Calculated properties

We ran r²SCAN on Pb2MgSSe2 in Imm2 (+1.5% uniaxial strain along [100]) (remark: without LO-TO splitting) and found that its highest-frequency Γ mode without LO–TO splitting is 210 cm-1.